First-principles data

compound	symmetry	system	theory	remark	result
zirconium titanium palladium telluride Zr2TiPdTe8	-	neutral vacancy on the tellurium sublattice (site 6 of 8) in a sheet, 36-atom supercell	hybrid DFT (HSE06)	-	computed largest gap near E_F 0.307 eV; computed energy gap between occupied and unoccupied states 0.138 eV
Pd3NiGa4 intermetallic	#146	manganese at the nickel position, 1/4 substitution	PET-OMat-S (machine-learned potential)	-	energy of substitution 0.78 eV
SnSi3Se8	C2	-	RS-DDH	-	computed band-gap energy 2.94 eV
MoSi2-type Ti2Pd	#139	niobium at the titanium position, 1/18 substitution	r2SCAN+rVV10	-	energy of substitution 0.58 eV
tin germanide Sn3Ge4	#8	neutral vacancy on the germanium sublattice (site 3 of 8), supercell size: 42 atoms, chemical potential limit: Ge-rich	MACE-MPA-0 (machine-learned potential)	-	defect formation energy 0.97 eV
Pt5CuP	P4/mmm	neutral Pt vacancy (12-fold site), 28-atom cell	DFT (r2SCAN)	-	average DOS within approximately ±0.4 eV of the Fermi level 0.631 states/eV per atom
ZrTi3Ge3Si5	P2	Ga substituting for Ge (next to 2 Ge, 7 Si, 3 Ti and 2 Zr), 1 in 9	hybrid DFT (HSE06)	-	energy of substitution 0.31 eV
tin bismuth antimonide Sn5BiSb4	#139	-	DFT-PBEsol	-	lowest q = 0 optical phonon frequency ν_opt (minus sign if imaginary) 15.37 1/cm
Sc4ZrCu5 intermetallic	#123	(110) face, 9.0 Å slab	hybrid DFT (HSE06)	-	computed band-gap energy 0.00 eV
ScCr2Pd9 intermetallic	#123	neutral vacancy on the palladium sublattice (site 3 of 4), 48 atoms per supercell, pure elements as reference	DFT-PBEsol	not the ground state	defect formation energy 1.86 eV
lithium rhenium oxide Li2ReO3	#167	neutral interstitial lithium, 48 atoms per supercell, pure elements as reference	DFT-PBEsol	doubtful	defect formation energy 0.69 eV
Mg3Cd3Se5Te	P3m1	As substituting for Se (site 5 of 5), 1 in 20	MACE-MPA-0 (machine-learned potential)	-	energy of substitution 1.94 eV
tantalum ruthenium silicide TaRuSi	#62	-	DFT-PBEsol	-	average DOS within approximately ±0.4 eV of the Fermi level 0.603 states/eV per atom; polycrystalline shear modulus in the Voigt-Reuss-Hill approximation 114.0 GPa; VRH Young's modulus 298.5 GPa; Poisson's ratio (Voigt–Reuss–Hill average) 0.309; longitudinal wave velocity of the polycrystalline aggregate 5.888 km/s; transverse elastic wave velocity in the polycrystal 3.098 km/s
yttrium gallium telluride Y2GaTe	#63	(001) face, 6.2 Å slab	DFT-PBEsol	-	work function Φ 3.11 eV
ScAuSnS2Se	#63	-	DFT-PBEsol	without LO-TO splitting	highest optical phonon frequency at Γ 329 1/cm
MgNi5 intermetallic	#65	(010) face, 10.7 Å slab	SOGGA	doubtful: it includes the strain energy of another functional's geometry	γ_surf 2.85 J/m²